Computed values

According to DFT-PBEsol, SiCO4 (C2) (at 2.5 GPa) has a calculated bandgap of 4.68 eV.
According to rev-vdW-DF2, a 2D form of SnCdSeTe has a ΔEf of -0.26 eV/atom.
According to r2SCAN+D4, ordered In0.375Ga0.625Sb (Pm) (remark: doubtful: it includes the strain energy of another functional's geometry) has a ΔEf of -0.18 eV/atom.
At the DFT-PBEsol level, In3Ga3NAs5 (Pm) (+1.6% uniaxial strain along [001]) shows a longest N bond length in the first coordination shell of 2.307 angstrom and a mean transverse strain ε_trans of -0.326 %.
According to SevenNet-l3i5 (machine-learned potential), HfTa2C3 (C2/m) has a mean atomic volume of 11.6 Å³ per atom.
According to DFT-PBEsol, Au2Zn (Fd-3m) has a mean atomic volume of 18.6 Å³ per atom.
At the DFT-PBEsol level, K3TaNb2O9 (P4/mmm) (+3.38% shear strain between [001] and [110]) shows an electron effective mass of 0.39 m_0.
According to vdW-DF-cx, MgCuO2 (P4/mmm) (remark: without LO-TO splitting) has a highest Γ-point phonon frequency of 706 cm-1.